crystal	space group	system	functional	remark	result	experiment
rhombohedral Mg3WO6	R-3	-	the Bethe-Salpeter equation for an X-ray absorption spectrum (on r²SCAN's bands)	at one of O's 2 sites	BSE absorption cross-section at the first O K-edge peak 1.76 Mb	-
orthorhombic YTa2N4	Cmcm	-	r2SCAN	-	square root of the Fermi-surface average of v_F² 4.59 10⁵ m/s; unscreened plasma frequency along a 4.41 eV; ħω_p,b 1.59 eV; ωp,c 1.40 eV	-
L21 Au2HfIn(211) surface	-	-	r2SCAN	-	workfunction 4.25 eV	-
Na3Rh4Ga4	I-43m	-	r2SCAN	-	formation enthalpy -0.36 eV atom⁻¹	-
orthorhombic Zr4N(010) surface	Cmce	-	r²SCAN+rVV10	-	workfunction 3.45 eV	-
monoclinic TlV3O8	P21/m	-	r2SCAN	-	elastic shear modulus 15 GPa; Young's modulus 39 GPa	-
cubic AgPd3S4	Pm-3n	-	r²SCAN+rVV10	-	theoretical E_gap 0.00 eV	-
tetragonal In2TeS2	I41md	-	DD-r²SCANH with spin-orbit coupling	-	lowest direct band-to-band transition energy minus band gap in DD-r2SCANH 0.00 eV	-
hexagonal WCo3(20-23) surface	P-6m2	-	r2SCAN	-	surface energy σ 2.20 J m-2	-
monoclinic Cu2Al2TeS3	C2	-	r2SCAN	-	calculated density 4.14 g/cm^3; signed distance to the hull of all other phases (positive above) 46 meV atom⁻¹; cohesion energy 4.05 eV atom⁻¹	-
cubic Zr3InN	Pm-3m	-	PBEsol	-	formation enthalpy -0.97 eV atom⁻¹	-
tetragonal ZrSiO4(100) surface	I41/amd	-	r2SCAN	-	surface energy σ 1.08 J m-2	-
monoclinic CuCd2AlS4	Cm	-	HSE06	-	magnetic moment 0.00 μB/atom	-
orthorhombic Ag2ZnIn2S5	C2221	-	r2SCAN	-	calculated density 4.74 g/cm^3; signed distance to the hull of all other phases (positive above) 14 meV atom⁻¹; cohesion energy 3.32 eV atom⁻¹	-
ScMn6Sn4Ge2	P6/mmm	(10-10) surface	r2SCAN	-	surface energy σ 0.98 J m-2	-
orthorhombic Ni5Al2Ge	Cmmm	-	r2SCAN	-	calculated density 7.64 g/cm^3; signed distance to the hull of all other phases (positive above) 8 meV atom⁻¹; cohesion energy 4.73 eV atom⁻¹; DOS at EF 0.66 per eV per atom	-
orthorhombic Sr(N3)2	Fddd	-	Boltzmann equation in r²SCAN	-	relative coherence contribution to the lattice thermal conductivity at 300 K (r2SCAN) 25.1 %; max-to-min anisotropy ratio of the phonon thermal conductivity at 300 K from r²SCAN BTE calculations 1.51; r2SCAN BTE phonon thermal conductivity κph in the direction of poorest heat conduction at 300 K 1.24 W/m·K; mean relative phonon linewidth at 300 K (r2SCAN) 7.7 %; directionally averaged lattice thermal conductivity κL at 300 K from the r2SCAN phonon BTE 1.57 W/m·K	-
Ca4Rh3	I-43d	-	r2SCAN	-	theoretical E_gap 0.00 eV	-
triclinic Fe13Ti7O30	P1	gap: HSE06, wavelength: 248, period: 100, width: 30, height: 150	r²SCAN+U with the gap of HSE06, with independent particles	-	248 nm refractive index (RI) of the film 2.45; film k at 248 nm 1.01	-
Hf9Re4As	P63/mmc	-	r2SCAN	-	formation enthalpy -0.46 eV atom⁻¹	-
monoclinic AsSe2	P21	-	strained cells' levels (r²SCAN, without spin-orbit coupling)	-	valence-band deformation potential 1.3 eV	-
orthorhombic TiSnO4	Cmmm	-	r²SCAN with independent particles and HSE06's gap	-	constringence 23.2; spread in the absorption edge across light polarizations 0.46 eV; high-frequency dielectric constant ε∞ in the independent-particle approximation 4.67; theoretical maximum solar cell efficiency for a film 500 nm thick 0.1 %; α(589 nm) 0.00 per μm	-
monoclinic Sc4TaN5	C2/m	-	r2SCAN	-	calculated density 6.46 g/cm^3; signed distance to the hull of all other phases (positive above) 23 meV atom⁻¹; cohesion energy 6.84 eV atom⁻¹; DOS at EF 0.20 per eV per atom	-
orthorhombic PdS2	-	temperature: 300	HSE06+D3	-	maximum directional lattice thermal conductivity κ_lat at T = 300 K (BTE with HSE06 force constants) 51.69 W/m·K; κL,avg (300 K, isotopically pure, BTE, HSE06) 35.08 W/m·K; four-phonon scattering fraction for heat-carrying phonons at 300 K (BTE, HSE06) 7.4 %; Λ at κ_cum/κL = 0.5 (HSE06 phonon BTE, 300 K) 144.5 nm; lattice thermal conductivity κa at 300 K (Boltzmann transport, HSE06 hybrid functional) 42.93 W/m·K; κL along b at 300 K (BTE, HSE06) 51.69 W/m·K	-
tetragonal MnO2(130) surface	I4/m	-	r²SCAN+U	-	surface energy σ 1.12 J m-2	-
triclinic Li2MnV(PO4)2F2	P-1	-	r²SCAN+U	-	magnetic moment 0.00 μB/atom	-
Gd4AsSe3	R-3m	-	r2SCAN	-	formation enthalpy -1.99 eV atom⁻¹	-
TiCd	P4/nmm	-	r2SCAN	-	majority-minus-minority spin polarisation of the current 0.00 %; ħω_p (minimum over directions) 3.78 eV; highest Drude plasma frequency along any direction 4.41 eV; resistivity × mean free path (ρλ) 16.0 10⁻¹⁶ Ω m²; ρλ along the best axis 14.4 10⁻¹⁶ Ω m²; ρλ figure of merit along the least favorable axis 20.6 10⁻¹⁶ Ω m²	-
trigonal PbMn2O6	P-31m	-	r2SCAN	-	highest magnetic moment on any atom 2.41 Bohr magnetons; μ_0M_s 0.00 T; energy by which FM order is favored over the best competing order -14 meV per magnetic atom	-
monoclinic Mn4Fe2Ga3	C2/m	-	r2SCAN	-	calculated density 7.60 g/cm^3; signed distance to the hull of all other phases (positive above) 50 meV atom⁻¹; cohesion energy 3.55 eV atom⁻¹; DOS at EF 0.46 per eV per atom	-
ThAl2	Fd-3m	(100) surface	r2SCAN	-	surface energy σ 1.40 J m-2	-
monoclinic Co3Se4	C2/m	-	r²SCAN+rVV10	-	formation enthalpy -0.32 eV atom⁻¹	Co0.75Se (alloy): formation enthalpy = -54.5 kJ/mol (298.15 K, recalculated from high-temperature measurements)